{"formula": "a-HfO2, initially bare, with O swapped for 2 F at 0.8 nm⁻²", "case": "recoil ejection of F from the surface, 1.19 nm² slab at 0 K, F launched at 9.467 eV along the outward normal from 0.57 Å below the top atom, 2 bonds to substrate Hf, single run", "xc": "r²SCAN molecular dynamics", "remark": "the fragment may still share charge with the slab where its flight was stopped; a learned potential made the glass", "maximum attractive force on the departing F atom [eV/Å]": 3.01, "outward normal displacement of F at peak force [Å]": 0.98, "exit angle relative to the surface normal as the fluorine breaks free [°]": 25, "in-plane kinetic energy of F on leaving the surface [eV]": 0.45, "total kinetic energy of the slab atoms at the moment the F comes clear [eV]": 0.39, "maximum atomic displacement in the slab as the F atom clears the surface [Å]": 0.41}